Computed values

According to rigid-ion Morse (force field), zirconia (space group P4₂/nmc) (+3% uniaxial strain along [110], other dimensions held) (remark: doubtful) has an E_strained − E_unstrained of 19.73 meV per atom and a uniaxial normal stress (compression negative) of 18.70 GPa.
At the PET-OMat-S (machine-learned potential) level, tetragonal SrTiO3 (space group I4/mcm) (-2.4% biaxial strain in the (001) plane) shows an E_strained − E_unstrained of 13.78 meV per atom and an avg. in-plane stress (+ = tension) of -7.684 GPa.
At the r2SCAN meta-GGA level, indium germanate (space group Fd3̄m) (-1% biaxial strain in the (110) plane) shows an E_strained − E_unstrained of 2.435 meV per atom and an avg. in-plane stress (+ = tension) of -3.774 GPa.
At the MACE-MPA-0+D3(BJ) (machine-learned potential) level, InGaAl2O6 (space group R3) (+1.6% biaxial strain in the (0001) plane) shows an E_strained − E_unstrained of 7.020 meV per atom and an avg. in-plane stress (+ = tension) of 7.033 GPa.
According to DFT (PBEsol), tin silicide (SnSi₁₁) (space group P4̄m2) (+3% biaxial strain in the (001) plane) has an E_strained − E_unstrained of 17.06 meV per atom and an avg. in-plane stress (+ = tension) of 4.127 GPa.
According to PET-MAD-S 1.6 (machine-learned potential), CdZnO2 (space group R3m) (+3% biaxial strain in the (10-10) plane) has an E_strained − E_unstrained of 10.78 meV per atom and an avg. in-plane stress (+ = tension) of 4.234 GPa.
According to DFT (PBEsol), silica (space group Pccn) (+0.8% biaxial strain in the (100) plane) has an E_strained − E_unstrained of 1.017 meV per atom and an avg. in-plane stress (+ = tension) of 1.544 GPa.
At the r2SCAN meta-GGA level, MgSnGe2Sb4 (space group Cm) (+3% uniaxial strain along [010], other dimensions held) (remark: doubtful) shows an E_strained − E_unstrained of 4.996 meV per atom.
According to DFT (PBE), MgZnO2 (space group R3m) (+3% biaxial strain in the (0001) plane, other dimensions held) has an E_strained − E_unstrained of 18.68 meV per atom and an avg. in-plane stress (+ = tension) of 7.850 GPa.
According to DFT (PBEsol), Ta₃VN₄O₄ (space group Cm) (+3% uniaxial strain along [010]) has an E_strained − E_unstrained of 9.324 meV per atom and a uniaxial normal stress (compression negative) of 8.086 GPa.
At the MACE-MPA-0 (machine-learned potential) level, aluminum indium oxide (AlInO₃) (space group R3̄c) (-1% biaxial strain in the (0001) plane) shows an E_strained − E_unstrained of 3.094 meV per atom and an avg. in-plane stress (+ = tension) of -4.908 GPa.
At the MACE-MPA-0+D3(BJ) (machine-learned potential) level, scandium indium gallium oxide (ScInGa₂O₆) (space group R3) (+2% biaxial strain in the (0001) plane) shows an E_strained − E_unstrained of 9.745 meV per atom and an avg. in-plane stress (+ = tension) of 6.963 GPa.